DFT results

## ordered In₀.₅Ga₁.₅Sb in P-3m1, #164
DFT-r2SCAN results
remark: doubtful: the cell and its end members may not have kept one structure
enthalpy of mixing ΔH_mix from the P63/mmc end members In₂Sb and Ga₂Sb: -11.14 meV per atom